| Formula | Space group | System | Method | Magnetization M [Bohr magnetons per atom] |
|---|---|---|---|---|
| Mn2Co3Au3 | Pmmm, No. 47 | in the Mn2Pd3Au3 lattice | DFT (PBEsol) | 1.59 |
| Ti3Cr3CN5 | P3m1, No. 156 | - | HSE06 hybrid DFT | 0.72 |